Calculated properties

Task: estimate the MACE-MPA-0 (machine-learned potential) result for trigonal NbZr<sub>2</sub>SiC<sub>4</sub> (space group P3m1, no. 156).
Answer: lowest optical phonon at the zone centre (negative if imaginary) 62.33 cm⁻¹